Simulation summary

[r2SCAN] La3Zn4Ga4 (space group Immm): electrons per atom (filled shells, La 5d) = 2.3, band centre from the Fermi level (filled shells, La 5d) = -1.89 eV, electrons per atom (filled shells, La 4f) = 0.1, band centre from the Fermi level (filled shells, La 4f) = -1.35 eV, electrons per atom (filled shells, Zn 3d) = 9.9, band centre from the Fermi level (filled shells, Zn 3d) = -7.34 eV
[r2SCAN] SrCuAs (space group I4_1md): energy above hull = 53 meV/atom, cohesive energy = 3.74 eV/atom, density = 5.61 g/cm³
[r2SCAN+rVV10 shifted to the HSE06 gap] Cs2PbMgBr6 (space group Fm-3m): onset of direct absorption at 10 per μm = 4.39 eV, direct absorption at 589 nm = 0.00 per μm, efficiency of an ideal solar cell 0.5 μm thick by direct absorption = 0.0 %
[r2SCAN+U] Ca2MgFe(CO3)4 (space group P-1): electron mass (at 16° from the normal to the bc plane) = 3.3 m_e, electron mass (at 9° from [1−11]) = 6.8 m_e, electron mass (at 17° from [011]) = 7.9 m_e